Calculated properties

r2SCAN with HSE06's shift run on a-(SnO2)0.56(ZnO)0.38(ZrO2)0.06 (remark: a learned potential made the glass) finished: refractive index at 633 nm = 2.081
r2SCAN with HSE06's shift run on a-(SiO2)0.824(Y2O3)0.176 (remark: a learned potential made the glass) finished: calculated Tauc gap = 6.69 eV, refractive index at 633 nm = 1.635
DFT (r2SCAN) run on amorphous Si76Sr24 oxide (remark: a learned potential made the glass) finished: static dielectric constant = 6.26
DFT (r2SCAN) run on amorphous Al40Ga38In22 oxide (remark: a learned potential made the glass) finished: static dielectric constant = 11.4
r2SCAN+rVV10 run on amorphous Si63C29N8 at 2.668 g/cm³ (remark: a learned potential made the glass) finished: Young's modulus = 203 GPa, mean bond length = 2.035 Å, formation energy = 0.0555 eV/atom, pressure = -5.0 GPa
r2SCAN with HSE06's shift run on a-SiO2–GeO2 (79 mol% SiO2, 21 mol% GeO2) (remark: a learned potential made the glass) finished: calculated Tauc gap = 5.97 eV, refractive index at 633 nm = 1.503
DFT (r2SCAN) run on a-Se40Si30S30 (remark: a learned potential made the glass) finished: static dielectric constant = 5.59
hybrid DFT (HSE06) run on a-(SiO2)0.824(Al2O3)0.141(La2O3)0.035 (remark: a learned potential made the glass) finished: calculated gap with tail states = 5.84 eV
r2SCAN with HSE06's shift run on amorphous La56Ti44 oxide (remark: a learned potential made the glass) finished: calculated Tauc gap = 4.54 eV, refractive index at 633 nm = 2.129
DFT (r2SCAN) run on amorphous Zr52Al48 oxide (remark: a learned potential made the glass) finished: static dielectric constant = 16.5
r2SCAN with HSE06's shift run on a-Ge5Te76Se19 (at.%) (remark: a learned potential made the glass) finished: refractive index at 1550 nm = 4.528
r2SCAN+rVV10 run on a-(Al2O3)0.287(CaO)0.333(SiO2)0.333(B2O3)0.047 (remark: a learned potential made the glass) finished: density = 2.733 g/cm³, Young's modulus = 84.8 GPa, mean coordination of the cations = 4.58, mean bond length = 1.942 Å, formation energy = -3.16 eV/atom
r2SCAN with HSE06's shift run on a-Ge11Sb25Te64 (at.%) (remark: a learned potential made the glass; this method failed a lab check: Tauc gap, between like materials) finished: calculated Tauc gap = 0.584 eV
DFT (r2SCAN) run on a-Ag5Ge36Te59 (at.%) (remark: a learned potential made the glass) finished: static dielectric constant = 31.7
r2SCAN+rVV10 run on a-Al0.64Si0.24Ca0.12O1.19N0.24 (remark: a learned potential made the glass) finished: density = 2.962 g/cm³, Young's modulus = 135 GPa, mean coordination of the cations = 4.53, mean bond length = 1.891 Å, formation energy = -2.82 eV/atom
r2SCAN with HSE06's shift run on a-Si63H37 (ρ = 1.960 g/cm³) (remark: a learned potential made the glass; this method failed a lab check: refractive index) finished: refractive index at 633 nm = 3.362